First-principles data

Task: estimate the MACE-MPA-0 (machine-learned potential) result for ordered TiSi0.625Ge0.375 (space group Pm, no. 6) (+1% uniaxial deformation along [010]).
Answer: average volume per atom 15.4 Å³ per atom

Task: estimate the GGA-PBEsol result for Ti2PbCN2 (space group P3m1, no. 156).
Answer: heat of formation -0.63 eV atom⁻¹